[PBE+D3(BJ)] TiZrNTe₂ (R3m), sheet, 1L nanosheet: nearest-neighbor distance averaged over all atoms = 2.477 Å, distance between the outermost atomic planes = 6.399 Å, lattice parameter a = 3.369 Å
[DFT-r2SCAN] Ca₃LaSn₂ (P3̄m1): density of states within about 0.4 eV of the Fermi energy = 0.497 states/eV per atom
[DFT-r2SCAN] InAlGa₂O₆ (R3): V/N = 10 A^3/atom
[DFT-PBE] Rb (Im-3m), K substituting for Rb, 1 in 32: energy of substitution = 0.0 eV
[DFT (LDA)] InS (P6₃/mmc), sheet, 3 monolayers: ionization energy = 6.1 eV
[DFT-PBE] corundum-type Ti2O3 (R-3c), (0001) surface, 7.0 Å film: vacuum work function = 3.2 eV; vs experiment: Ti2O3 (R-3c): work function = 3.9 eV (single crystal, (10-12) face, UHV cleaved)
[DFT (LDA)] Mn₂HfTiO₆ (R3), substitutional Bi impurity at the Hf site (Bi_Hf), 1-in-4 replacement: net magnetic moment of the simulation cell (spin only) = 1 Bohr magnetons, largest atomic spin magnetic moment = 4.013 Bohr magnetons
[optB88-vdW] rhombohedral CsGeBr₃, neutral Br interstitial (Brᵢ), 35-atom simulation cell: calculated largest Eg near the Fermi energy = 1.105 eV, calculated ε(lowest unoccupied) − ε(highest occupied) = 0.000 eV